Calculated properties

r2SCAN + Boltzmann transport gives ScAl(110) (CsCl prototype) with randomly placed, subsequently annealed O atoms at an areal density of 16.3 per nm² (mean of 2 samples, 128 Å² surface cell) (remark: this method missed its lab check on pure metals; the bare face reconstructs in this cell) a diffuseness 1 - p of electron scattering (share of drift momentum lost, 0 if specular) of 0.456, an added resistivity times thickness per surface of a thick film (averaged over current directions) of 17.21 μΩ cm nm, an added resistivity times thickness per surface of a thick film (current along [001]) of 16.71 μΩ cm nm and an added resistivity times thickness per surface of a thick film (current along [1-10]) of 17.69 μΩ cm nm.
PBEsol + SOC + Boltzmann transport gives clean, flat face-centered cubic Ir(331) surface (primitive surface cell) (remark: the same calculation in r2SCAN missed its lab check) a diffuseness 1 - p of electron scattering (share of drift momentum lost, 0 if specular) of 0.778, an added resistivity times thickness per surface of a thick film (averaged over current directions) of 5.51 μΩ cm nm, an added resistivity times thickness per surface of a thick film (current along [1-10]) of 3.42 μΩ cm nm, an added resistivity times thickness per surface of a thick film (current along [11-6]) of 7.60 μΩ cm nm, a diffuseness 1 - p of electron scattering (share of drift momentum lost, 0 if specular) (before relaxation) of 0.719 and an added resistivity times thickness per surface of a thick film (if it were fully diffuse) of 7.08 μΩ cm nm.
PBEsol + Boltzmann transport gives CsCl-type IrAl(110) capped with a thin melt-quenched SiO2 layer (layer of 38 atoms per nm², mean of 2 samples, 101 Å² surface cell) (remark: the same calculation in r2SCAN missed its lab check on pure metals; a learned potential made the layer; a wider cell would probably scatter more) a diffuseness 1 - p of electron scattering (share of drift momentum lost, 0 if specular) of 0.443, an added resistivity times thickness per surface of a thick film (averaged over current directions) of 18.09 μΩ cm nm, an added resistivity times thickness per surface of a thick film (current along [001]) of 13.51 μΩ cm nm and an added resistivity times thickness per surface of a thick film (current along [1-10]) of 22.50 μΩ cm nm.
LAK + Boltzmann transport predicts that Pd/Si-terminated Fe2P-type Pd2Si(0001) with a flat, clean surface (cut with its top layer 1.75 Å above the next (Pd/Si) layer, termination variant 1, 145 Å² surface cell) (remark: the same calculation in r2SCAN missed its lab check on pure metals) has a diffuseness 1 - p of electron scattering (share of drift momentum lost, 0 if specular) of 0.058, an added resistivity times thickness per surface of a thick film of 2.81 μΩ cm nm, a diffuseness 1 - p of electron scattering (share of drift momentum lost, 0 if specular) (before relaxation) of 0.100 and an added resistivity times thickness per surface of a thick film (if it were fully diffuse) of 48.09 μΩ cm nm.
PBEsol + Boltzmann transport predicts that CsCl-type OsAl(110) capped with a thin melt-quenched Al2O3 layer (layer of 49 atoms per nm², mean of 2 samples, 102 Å² surface cell) (remark: the same calculation in r2SCAN missed its lab check on pure metals; a learned potential made the layer; the bare face reconstructs in this cell) has a diffuseness 1 - p of electron scattering (share of drift momentum lost, 0 if specular) of 0.765, an added resistivity times thickness per surface of a thick film (averaged over current directions) of 8.30 μΩ cm nm, an added resistivity times thickness per surface of a thick film (current along [001]) of 4.44 μΩ cm nm and an added resistivity times thickness per surface of a thick film (current along [1-10]) of 12.19 μΩ cm nm.
LAK + Boltzmann transport gives S/Rh(100) (fcc) with one S adatom per cell (116 Å² surface cell) (remark: the same calculation in r2SCAN missed its lab check) a diffuseness 1 - p of electron scattering (share of drift momentum lost, 0 if specular) of 0.604, an added resistivity times thickness per surface of a thick film of 3.98 μΩ cm nm, a diffuse-scattering cross-section per defect of 18.9 Å² and a rise in resistivity times thickness over the clean surface's, scaled to one defect per nm² of 1.25 μΩ cm nm.
r2SCAN + Boltzmann transport gives fcc Al(111) with one adsorbed Al atom per cell (111 Å² surface cell) (remark: this method missed its lab check) a diffuseness 1 - p of electron scattering (share of drift momentum lost, 0 if specular) of 0.550, an added resistivity times thickness per surface of a thick film of 5.21 μΩ cm nm, a diffuse-scattering cross-section per defect of 8.2 Å² and a rise in resistivity times thickness over the clean surface's, scaled to one defect per nm² of 0.77 μΩ cm nm.
r2SCAN + Boltzmann transport gives Al-terminated CsCl-type NiAl(100) with 7.6 O atoms per nm², deposited at random and annealed (mean of 2 samples, 131 Å² surface cell) (remark: this method missed its lab check on pure metals) a diffuseness 1 - p of electron scattering (share of drift momentum lost, 0 if specular) of 0.769 and an added resistivity times thickness per surface of a thick film of 8.75 μΩ cm nm.
r2SCAN + Boltzmann transport gives fcc Rh(111) under a thin melt-quenched TaN layer (layer of 44 atoms per nm², mean of 2 samples, 100 Å² surface cell) (remark: this method missed its lab check; a learned potential made the layer) a diffuseness 1 - p of electron scattering (share of drift momentum lost, 0 if specular) of 0.844 and an added resistivity times thickness per surface of a thick film of 4.38 μΩ cm nm.
PBEsol + Boltzmann transport gives the clean, flat (001) facet of MnP-structured NiSi with Si termination (cut with its top layer 0.93 Å above the next (Si) layer, primitive surface cell) (remark: the same calculation in r2SCAN missed its lab check on pure metals) a diffuseness 1 - p of electron scattering (share of drift momentum lost, 0 if specular) of 0.235, an added resistivity times thickness per surface of a thick film (averaged over current directions) of 4.08 μΩ cm nm, an added resistivity times thickness per surface of a thick film (current along [010]) of 6.35 μΩ cm nm, an added resistivity times thickness per surface of a thick film (current along [100]) of 1.81 μΩ cm nm, a diffuseness 1 - p of electron scattering (share of drift momentum lost, 0 if specular) (before relaxation) of 0.235 and an added resistivity times thickness per surface of a thick film (if it were fully diffuse) of 17.35 μΩ cm nm.
LAK + Boltzmann transport predicts that Si-terminated CaF2-type NiSi2(111) with randomly deposited, annealed N at a coverage of 7.3 atoms nm⁻² (mean of 2 samples, cut with its top layer 0.78 Å above the next (Ni) layer, 151 Å² surface cell) (remark: the same calculation in r2SCAN missed its lab check on pure metals) has a diffuseness 1 - p of electron scattering (share of drift momentum lost, 0 if specular) of 0.709 and an added resistivity times thickness per surface of a thick film of 22.20 μΩ cm nm.
LAK + Boltzmann transport gives bcc Mo(211) capped with a thin melt-quenched TaN layer (layer of 44 atoms per nm², mean of 2 samples, 146 Å² surface cell) (remark: the same calculation in r2SCAN missed its lab check; a learned potential made the layer) a diffuseness 1 - p of electron scattering (share of drift momentum lost, 0 if specular) of 0.763, an added resistivity times thickness per surface of a thick film (averaged over current directions) of 9.05 μΩ cm nm, an added resistivity times thickness per surface of a thick film (current along [1-1-1]) of 8.15 μΩ cm nm and an added resistivity times thickness per surface of a thick film (current along [01-1]) of 9.95 μΩ cm nm.
PBEsol + Boltzmann transport predicts that Al-terminated C2/m CuAl(001) with one adsorbed Cl atom per cell (cut with its top layer 0.22 Å above the next (Al) layer, termination variant 1, 146 Å² surface cell, cell with β = 125°) (remark: the same calculation in r2SCAN missed its lab check on pure metals; the bare face reconstructs in this cell) has a diffuseness 1 - p of electron scattering (share of drift momentum lost, 0 if specular) of 0.582, an added resistivity times thickness per surface of a thick film (averaged over current directions) of 13.50 μΩ cm nm, an added resistivity times thickness per surface of a thick film (current along [010]) of 9.82 μΩ cm nm, an added resistivity times thickness per surface of a thick film (current along [100]) of 17.16 μΩ cm nm, a diffuse-scattering cross-section per defect of 3.5 Å² and a rise in resistivity times thickness over the clean surface's, scaled to one defect per nm² of 0.81 μΩ cm nm.
LAK + Boltzmann transport gives IrAl(110) (CsCl prototype) with randomly placed, subsequently annealed C atoms at an areal density of 7.9 per nm² (mean of 2 samples, 101 Å² surface cell) (remark: the same calculation in r2SCAN missed its lab check on pure metals; a wider cell would probably scatter more) a diffuseness 1 - p of electron scattering (share of drift momentum lost, 0 if specular) of 0.470, an added resistivity times thickness per surface of a thick film (averaged over current directions) of 22.96 μΩ cm nm, an added resistivity times thickness per surface of a thick film (current along [001]) of 13.61 μΩ cm nm and an added resistivity times thickness per surface of a thick film (current along [1-10]) of 32.62 μΩ cm nm.
PBEsol + Boltzmann transport predicts that fcc Cu(110) roughened by a compact island of about half a monolayer of its own atoms (108 Å² surface cell) (remark: the same calculation in r2SCAN missed its lab check) has a diffuseness 1 - p of electron scattering (share of drift momentum lost, 0 if specular) of 0.327, an added resistivity times thickness per surface of a thick film (averaged over current directions) of 4.29 μΩ cm nm, an added resistivity times thickness per surface of a thick film (current along [1-10]) of 2.97 μΩ cm nm and an added resistivity times thickness per surface of a thick film (current along [001]) of 5.60 μΩ cm nm.
r2SCAN + Boltzmann transport gives the interface between MnP-type NiSi(010) and a thin melt-quenched Ta overlayer (layer of 26 atoms per nm², mean of 2 samples, 114 Å² surface cell) (remark: this method missed its lab check on pure metals; a learned potential made the layer; so thin a layer can crystallize, which makes the result depend on the cell) a diffuseness 1 - p of electron scattering (share of drift momentum lost, 0 if specular) of 0.861, an added resistivity times thickness per surface of a thick film (averaged over current directions) of 18.68 μΩ cm nm, an added resistivity times thickness per surface of a thick film (current along [100]) of 14.27 μΩ cm nm and an added resistivity times thickness per surface of a thick film (current along [001]) of 23.09 μΩ cm nm.
LAK + Boltzmann transport predicts that fluorite CoSi2(110) roughened by a half-monolayer strip of its own atoms between two straight steps (steps about 15.9 Å apart, 120 Å² surface cell) (remark: the same calculation in r2SCAN missed its lab check on pure metals; the bare face reconstructs in this cell) has a diffuseness 1 - p of electron scattering (share of drift momentum lost, 0 if specular) of 0.452, an added resistivity times thickness per surface of a thick film (averaged over current directions) of 7.95 μΩ cm nm, an added resistivity times thickness per surface of a thick film (current along [1-10], parallel to the steps) of 2.82 μΩ cm nm and an added resistivity times thickness per surface of a thick film (current along [001], across the steps) of 13.22 μΩ cm nm.
PBEsol + Boltzmann transport gives Os2Al3-type Ru2Al3(110) roughened by 0.5 monolayer of its own atoms on random lattice sites (mean of 2 samples, 155 Å² surface cell) (remark: the same calculation in r2SCAN missed its lab check on pure metals) a diffuseness 1 - p of electron scattering (share of drift momentum lost, 0 if specular) of 0.817, an added resistivity times thickness per surface of a thick film (averaged over current directions) of 40.47 μΩ cm nm, an added resistivity times thickness per surface of a thick film (current along [1-10]) of 26.73 μΩ cm nm and an added resistivity times thickness per surface of a thick film (current along [001]) of 54.21 μΩ cm nm.
LAK + Boltzmann transport gives Mo-terminated A15 Mo3Al(100) with a flat, clean surface (primitive surface cell) (remark: the same calculation in r2SCAN missed its lab check on pure metals) a diffuseness 1 - p of electron scattering (share of drift momentum lost, 0 if specular) of 0.040, an added resistivity times thickness per surface of a thick film (averaged over current directions) of 1.38 μΩ cm nm, an added resistivity times thickness per surface of a thick film (current along the less resistive of two perpendicular surface axes) of 1.26 μΩ cm nm, an added resistivity times thickness per surface of a thick film (current along the more resistive of two perpendicular surface axes) of 1.50 μΩ cm nm, a diffuseness 1 - p of electron scattering (share of drift momentum lost, 0 if specular) (before relaxation) of 0.049 and an added resistivity times thickness per surface of a thick film (if it were fully diffuse) of 34.14 μΩ cm nm.
PBEsol + Boltzmann transport predicts that bcc W(110) with one adsorbed W atom per cell (114 Å² surface cell) (remark: the same calculation in r2SCAN missed its lab check) has a diffuseness 1 - p of electron scattering (share of drift momentum lost, 0 if specular) of 0.371, an added resistivity times thickness per surface of a thick film (averaged over current directions) of 4.98 μΩ cm nm, an added resistivity times thickness per surface of a thick film (current along [001]) of 5.97 μΩ cm nm, an added resistivity times thickness per surface of a thick film (current along [1-10]) of 3.99 μΩ cm nm, a diffuse-scattering cross-section per defect of 35.4 Å² and a rise in resistivity times thickness over the clean surface's, scaled to one defect per nm² of 4.75 μΩ cm nm.
PBEsol + Boltzmann transport predicts that hcp Ru(10-10) under a thin melt-quenched Si3N4 layer (layer of 46 atoms per nm², mean of 2 samples, cut with its top layer 0.78 Å above the next, 92 Å² surface cell) (remark: the same calculation in r2SCAN missed its lab check; a learned potential made the layer) has a diffuseness 1 - p of electron scattering (share of drift momentum lost, 0 if specular) of 0.800, an added resistivity times thickness per surface of a thick film (averaged over current directions) of 5.43 μΩ cm nm, an added resistivity times thickness per surface of a thick film (current along [1-210]) of 7.27 μΩ cm nm and an added resistivity times thickness per surface of a thick film (current along [0001]) of 3.59 μΩ cm nm.
LAK + Boltzmann transport gives CrB-type HfAl(001) with a flat, clean surface (primitive surface cell) (remark: the same calculation in r2SCAN missed its lab check on pure metals) a diffuseness 1 - p of electron scattering (share of drift momentum lost, 0 if specular) of 0.050, an added resistivity times thickness per surface of a thick film (averaged over current directions) of 1.12 μΩ cm nm, an added resistivity times thickness per surface of a thick film (current along [100]) of 0.44 μΩ cm nm, an added resistivity times thickness per surface of a thick film (current along [010]) of 1.81 μΩ cm nm, a diffuseness 1 - p of electron scattering (share of drift momentum lost, 0 if specular) (before relaxation) of 0.087 and an added resistivity times thickness per surface of a thick film (if it were fully diffuse) of 22.67 μΩ cm nm.
PBEsol + Boltzmann transport gives O/Ru(10-11) (hcp Ru) at 16.2 O atoms/nm² after random deposition and annealing (mean of 2 samples, cut with its top layer 0.34 Å above the next, 105 Å² surface cell) (remark: the same calculation in r2SCAN missed its lab check) a diffuseness 1 - p of electron scattering (share of drift momentum lost, 0 if specular) of 0.869, an added resistivity times thickness per surface of a thick film (averaged over current directions) of 7.87 μΩ cm nm, an added resistivity times thickness per surface of a thick film (current along [1-210]) of 7.24 μΩ cm nm and an added resistivity times thickness per surface of a thick film (current along [10-1-2]) of 8.50 μΩ cm nm.
r2SCAN + Boltzmann transport gives bcc Mo(110) with an ordered adlayer of one H atom per primitive surface cell (primitive surface cell) (remark: this method missed its lab check; the layer's order was imposed; the layer has no moiré or disorder to scatter from) a diffuseness 1 - p of electron scattering (share of drift momentum lost, 0 if specular) of 0.102, an added resistivity times thickness per surface of a thick film (averaged over current directions) of 1.07 μΩ cm nm, an added resistivity times thickness per surface of a thick film (current along [001]) of 1.07 μΩ cm nm and an added resistivity times thickness per surface of a thick film (current along [1-10]) of 1.07 μΩ cm nm.